AsS2 [C2] by r2SCAN (remark: signs depend on the cell's orientation) => second-harmonic coefficient (d22) -77.1 pm/V, second-harmonic coefficient (d16) 19.5 pm/V, second-harmonic coefficient (d14) -4.41 pm/V, second-harmonic coefficient (d23) -3.08 pm/V
monoclinic KInP2S7 [C2, monoclinic] by r2SCAN (remark: signs depend on the cell's orientation) => second-harmonic coefficient (d22) -9.58 pm/V, second-harmonic coefficient (d16) -6.17 pm/V, second-harmonic coefficient (d14) -5.86 pm/V, second-harmonic coefficient (d23) 1.51 pm/V
luzonite-type In0.25Ga0.75P [P-43m, cubic] by r2SCAN (remark: signs depend on the cell's orientation) => second-harmonic coefficient (d14) 49.4 pm/V
monoclinic POF [P2_1, monoclinic] by r2SCAN (remark: signs depend on the cell's orientation) => second-harmonic coefficient (d23) 3.32 pm/V, second-harmonic coefficient (d22) 1.19 pm/V, second-harmonic coefficient (d14) -0.97 pm/V, second-harmonic coefficient (d16) 0.67 pm/V
tetragonal AuInTe2 [I-42m, tetragonal] by r2SCAN (remark: signs depend on the cell's orientation) => second-harmonic coefficient (d14) -63.2 pm/V
ullmannite-type BiIrSe by r2SCAN (remark: signs depend on the cell's orientation) => second-harmonic coefficient (d14) -94.9 pm/V
C3H4AgN3 [Pna21] by r2SCAN (remark: signs depend on the cell's orientation) => second-harmonic coefficient (d31) -1.20 pm/V, second-harmonic coefficient (d32) 0.70 pm/V, second-harmonic coefficient (d33) 0.19 pm/V
orthorhombic tungsten difluoride dioxide [Pmc2_1, orthorhombic] by r2SCAN (remark: signs depend on the cell's orientation) => second-harmonic coefficient (d33) -12.4 pm/V, second-harmonic coefficient (d31) -0.47 pm/V, second-harmonic coefficient (d32) 0.19 pm/V
rhombohedral KBOC [R3m, rhombohedral] by r2SCAN (remark: signs depend on the cell's orientation) => second-harmonic coefficient (d22) 1.05 pm/V, second-harmonic coefficient (d33) 0.41 pm/V, second-harmonic coefficient (d31) -0.06 pm/V
tetragonal BaGe2P2 [P4_2mc, tetragonal] by r2SCAN (remark: signs depend on the cell's orientation) => second-harmonic coefficient (d33) 79.4 pm/V, second-harmonic coefficient (d31) 16.7 pm/V
hexagonal AgAuAl2O4 [P-6m2, hexagonal] by r2SCAN (remark: signs depend on the cell's orientation) => second-harmonic coefficient (d22) 2.20 pm/V
monoclinic YAgTeSe [P2_1, monoclinic] by r2SCAN (remark: signs depend on the cell's orientation) => second-harmonic coefficient (d22) -51.5 pm/V, second-harmonic coefficient (d16) 19.7 pm/V, second-harmonic coefficient (d23) -15.6 pm/V, second-harmonic coefficient (d14) 2.12 pm/V